PET-MAD-S 1.6+D3(BJ) (machine-learned potential) predicts that SnHfS2Se2 (P3m1) (-4.5% biaxial strain in the (0001) plane) has an energy relative to the unstrained cell of 50.83 meV/atom and a mean in-plane stress, positive in tension of -7.805 GPa. PBEsol predicts that RuW7 (Im-3m) (-1.6% uniaxial strain along [111]) has a lattice constant a of 6.264 Å, a density of 18.76 g/cm³, a mean distance to the nearest neighbour of 2.674 Å, a shortest distance from W to its first shell of neighbours of 2.674 Å, a longest distance from W to its first shell of neighbours of 2.725 Å and a mean transverse strain of 0.489 %. r2SCAN gives PdAgSn2Al2 intermetallic (P-6m2) a density of states within about 0.2 eV of the Fermi level of 0.312 states/eV per atom. PET-OMat-S+D3(BJ) (machine-learned potential) predicts that indium gallium sulfide (InGa3S4) (P3m1) has a volume of 22.5 Å³ per atom. LDA predicts that Al4TeSeS2 (P3m1) (+1.5% uniaxial strain along [1-100], other dimensions held) has a calculated smallest direct gap of 0.850 eV. SevenNet-l3i5 (machine-learned potential) gives cesium gallium fluoride (CsGaF4) (I-4m2) an energy of formation of -2.72 eV per atom. mBJ gives sodium zinc oxide (Na2Zn2O3) (P21/c) (-3.6% biaxial strain in the (100) plane, other dimensions held) a mean electron mass of 0.44 electron masses. PBE predicts that strontium zirconium titanium oxide (Sr2ZrTiO6) (P4/mmm) has a volume of 13.5 Å³ per atom. PBE gives a sheet of Re2SSe3 a density of states within about 0.2 eV of the Fermi level of 0.267 states/eV per atom. PW91 predicts that ruthenium nickel germanide (RuNi3Ge4) (Pm) (+3.6% uniaxial strain along [001]) has a density of states within about 0.2 eV of the Fermi level of 0.290 states/eV per atom. PBE gives TiV2NbO8 (C2/m) (+0.8% biaxial strain in the (010) plane) a density of states within about 0.4 eV of the Fermi level of 0.472 states/eV per atom, a spin polarisation near the Fermi level of 91.08 %, a largest spin moment on one atom of 1.350 μB, an energy relative to the unstrained cell of 1.275 meV/atom and a mean in-plane stress, positive in tension of 2.755 GPa. PBE+D3(BJ) gives In2Se (I4/mmm) (remark: without LO-TO splitting) a top optical phonon of 98 cm⁻¹.